Calculated properties

the cleavage of the Si–O bond in Si(OH)3-OH by aqueous NH2O⁻ (extra explicit waters: 3, etchant: 1 M, mechanism: associative) was studied in PBE0-D3(BJ)/SMD//B3LYP-D4 (remark: this method missed its lab check), where its Gibbs free energy barrier at 25 °C (largest rise from the reactants or any preceding minimum) equals 81.5 kJ/mol and its log10 of the Eyring rate constant per bond (s⁻¹) at 25 °C and 1 M etchant equals -1.5.